First-principles data

interstitial N at the metastable form of the coincidence interface of Si-terminated NiSi2(111) with N-terminated TiN(111) (most stable interstitial site, one solute atom per 0.88 nm², matched at 7:12 surface cells, rotated by 10.9°, TiN strained by -2.8% and -2.8%) was studied in r²SCAN (remark: not checked against measurements; an idealized interface, with no sites tried inside the TiN; the clean interface may be only metastable), where its segregation energy from an interstitial site in bulk NiSi2 (negative if bound) equals -1.77 eV.

Within RPBE, interstitial H at a Σ5 (310)[001] symmetric tilt grain boundary in C1-structured NiSi2 (A = 0.92 nm² per solute) (remark: not checked against measurements) is found to have a segregation energy from an interstitial site in bulk NiSi2 (negative if bound) (most stable site) of -1.08 eV.